Simulation summary

1. substrate-free HfO2 film 5 cation layers thick, cut parallel to the (-111) plane of the monoclinic P21/c crystal, H2O uptake: 6 per 44 Å² per face: r2SCAN+rVV10 (remark: not checked against measurements) surface stress along the cell's 6.69 Å edge (positive if tensile) 1.60 N/m